Computed values

triclinic F4O2P2 in P1; r²SCAN+D4; density 2.36 g/cm³; energy above competing phases 46 meV/atom
tetragonal Cs3F11Hf2 in I4/mmm; r²SCAN; density 4.52 g/cm³; energy above competing phases 35 meV/atom; cohesive energy 5.28 eV/atom